First-principles data

crystal  system  theory  remark  Franck–Condon (vertical) transition level from charge +2 to +1, above E_v of a-Si3N4 [eV]  relaxation energy after the vertical transition from charge +2 to +1 [eV]  mass-weighted displacement ΔQ between charge states +2 and +1 [amu^½ Å]
V_N near the a-Al2O3/a-Si3N4 interface  5.2 Å from interface 2 in a-Si3N4, coordinated by 3 Si  HSE  one site in one model; a metastable level; this method missed its lab check; includes rebonding  2.76  2.49  9.8